{"formula": "bare Ru(0001)", "case": "tetrakis(dimethylamido)hafnium adsorbed on a full inhibitor layer of butylsilane (bound by SiH3(nBu) → SiC4H10* + H2; 6.3 per nm²), less one molecule per cell,, 1.57 nm² cell", "xc": "rev-vdW-DF2//r2SCAN+rVV10", "remark": "not checked against measurements; the reference layer relaxed to a lower form", "molecular adsorption energy (negative if bound) [eV]": -0.55}
{"formula": "non-crystalline HfO2 with 6.7 surface OH groups per square nanometer", "case": "diethylzinc adsorbed, in-plane cell area 1.19 nm²", "xc": "rev-vdW-DF2//r2SCAN+rVV10", "remark": "not checked against measurements; one patch of a glass that a learned potential made", "molecular adsorption energy (negative if bound) [eV]": -0.75}
{"formula": "non-crystalline SiO2 with 4.1 surface OH groups per square nanometer", "case": "bis(ethylcyclopentadienyl)ruthenium adsorbed on a full inhibitor layer of (tert-butyl)(dimethylamino)dimethylsilane (bound by SiMe2(tBu)(NMe2) + H* → SiC6H15* + C2H7N; 2.1 per nm²), less one molecule per cell,, in-plane cell area 1.45 nm²", "xc": "optB88-vdW//r2SCAN+rVV10", "remark": "not checked against measurements; one patch of a glass that a learned potential made; the slab has a lower form", "molecular adsorption energy (negative if bound) [eV]": -1.25}
{"formula": "TiN (100), bare", "case": "trihydrido(trimethylamine)aluminium adsorbed on a full inhibitor layer of butanethiol (bound by BuSH → C4H9S* + ½ H2; 5.6 per nm²), less one molecule per cell,, in-plane cell area 1.78 nm²", "xc": "r2SCAN+rVV10", "remark": "not checked against measurements; its electronic state is in doubt; the adsorbed precursor has a lower state, perhaps behind a barrier; the reference layer relaxed to a lower form", "molecular adsorption energy (negative if bound) [eV]": -0.36}
{"formula": "bare Cu(111)", "case": "bis(ethylcyclopentadienyl)ruthenium adsorbed on a full inhibitor layer of butylsilane (bound by SiH3(nBu) → SiC4H11* + ½ H2; 6.1 per nm²), less one molecule per cell,, 1.48 nm² cell", "xc": "optB88-vdW//r2SCAN+rVV10", "remark": "not checked against measurements", "molecular adsorption energy (negative if bound) [eV]": -1.12}
{"formula": "W(110) (clean surface)", "case": "(cyclopentadienyl)tris(dimethylamido)zirconium adsorbed on a full inhibitor layer of aniline (bound by aniline → C6H6N* + ½ H2; 2.7 per nm²), in-plane cell area 1.48 nm²", "xc": "optB88-vdW//r2SCAN+rVV10", "remark": "not checked against measurements", "molecular adsorption energy (negative if bound) [eV]": -1.19}